Simulation summary

Cs6CoZnCl10 (space group I-42m), -0.8% uniaxial strain along [110] / PBEsol / magnetization M: 0.17 Bohr magnetons per atom
tetragonal TiAu$_2$ (space group I4/mmm), ε$_{biax}$ = -0.8% in the (001) plane / LDA / magnetization M: 0.00 Bohr magnetons per atom
SrFe2HfO6 (space group R32), on the lattice of SrAl2HfO6 / r²SCAN / magnetization M: 0.81 Bohr magnetons per atom
tetragonal PdNi$_9$Al$_2$ (space group P4/mmm), ε$_{biax}$ = -1% in the (001) plane / LDA (remark: doubtful) / magnetization M: 0.20 Bohr magnetons per atom
rhombohedral SbFeO$_3$ (space group R3c) / HSE06 (remark: not the ground state) / magnetization M: 1.00 Bohr magnetons per atom
MnBi2Te4, sheet / PBEsol / magnetization M: 0.71 Bohr magnetons per atom
trigonal RuCo$_2$Ni (space group P3m1) / PBE / magnetization M: 0.80 Bohr magnetons per atom
trigonal Fe$_3$CoNi$_2$ (space group P3m1) / MS2 / magnetization M: 1.56 Bohr magnetons per atom
L12 Ni$_3$Mn / PBEsol / magnetization M: 1.13 Bohr magnetons per atom [experimental value: saturation moment per atom 1.1 μB (Cu3Au type, 0 K, ordered)]
tetragonal Na$_4$Li$_2$MnO$_4$ (space group P4$_2$/nmc) / PBE+U / magnetization M: 0.46 Bohr magnetons per atom
rhombohedral BiFeO$_3$ (space group R3c), magnetic moments reversed on every other (0001) plane / HSE06 / magnetization M: 0.00 Bohr magnetons per atom [experimental value: BiFeO3 (perovskite): saturation moment per atom 0.01 μB (in a saturating field, 5 K, weak ferromagnetism of canted antiferromagnet, epitaxial film, SQUID magnetometry)]
rhombohedral CdMnS$_2$ (space group R3m) / LDA (remark: not the ground state) / magnetization M: 1.25 Bohr magnetons per atom
orthorhombic MnCoPtNi (space group Pmm2), ε$_{biax}$ = +0.5% in the (100) plane / LDA / magnetization M: 1.42 Bohr magnetons per atom
Nb4FeS8 (space group F-43m) / PBEsol / magnetization M: 0.32 Bohr magnetons per atom
calcite-type FeBO$_3$ (space group R$\bar{3}$c), [0001] axis strained by +1.6%, remaining dimensions unchanged / LDA (remark: not the ground state) / magnetization M: 0.98 Bohr magnetons per atom
VSnS4, sheet, -2% uniaxial strain in its plane, at right angles to a shortest lattice vector / HSE06 / magnetization M: 0.17 Bohr magnetons per atom
rhombohedral HfTi$_2$Cr$_2$N$_5$ (space group R3m) / r²SCAN (remark: doubtful) / magnetization M: 0.42 Bohr magnetons per atom
orthorhombic TaMnB$_4$ (space group Pmmm) / LDA / magnetization M: 0.00 Bohr magnetons per atom
orthorhombic Fe$_2$CoCu (space group Pmmm), with the lattice vectors of Fe$_2$CoPd / PBEsol / magnetization M: 1.75 Bohr magnetons per atom
orthorhombic Sr$_3$Fe$_2$O$_5$ (space group Immm), (001) biaxial strain, ε$_∥$ = +1%, ε$_⊥$ = 0 / PBEsol (remark: doubtful) / magnetization M: 0.50 Bohr magnetons per atom
cubic Mn$_3$Ir$_{20}$B$_6$ (space group Fm$\bar{3}$m) / PBE / magnetization M: 0.31 Bohr magnetons per atom
orthorhombic CrTa (space group Cmmm), with the lattice vectors of GaTa / PBE / magnetization M: 0.00 Bohr magnetons per atom
tetragonal Mn$_2$Pd$_3$Ag$_3$ (space group I4mm) / PBE / magnetization M: 1.10 Bohr magnetons per atom
cubic VO$_2$ (space group Fm$\bar{3}$m), 6 GPa / PBEsol / magnetization M: 0.33 Bohr magnetons per atom
trigonal FeCo$_2$Ni (space group P3m1) / PBE / magnetization M: 1.58 Bohr magnetons per atom
GaVS2Se2 (space group P2/m) / LDA / magnetization M: 0.00 Bohr magnetons per atom
hexagonal CsVBr$_3$ (space group P6$_3$/mmc), ε$_{biax}$ = +4.5% in the (10$\bar{1}$0) plane / LDA (remark: not the ground state) / magnetization M: 0.60 Bohr magnetons per atom
tetragonal Mg$_2$CdFeO$_4$ (space group P4/mmm), 2.5 GPa / PBE / magnetization M: 0.38 Bohr magnetons per atom
trigonal Fe$_2$PtNi (space group P3m1), with the lattice vectors of Ru$_2$PtNi / SCAN / magnetization M: 1.77 Bohr magnetons per atom
MnRhNiSn (space group F-43m) / LDA / magnetization M: 1.02 Bohr magnetons per atom [experimental value: MnRhNiSn (L2_1 Heusler, Fm-3m): saturation moment per atom 1.01 μB]
hexagonal NiCoIn (space group P6$_3$/mmc) / r²SCAN / magnetization M: 0.58 Bohr magnetons per atom
InCr$_3$O$_4$Cl$_4$, 2D form, strained +1.5% along both in-plane axes / HSE06 / magnetization M: 0.75 Bohr magnetons per atom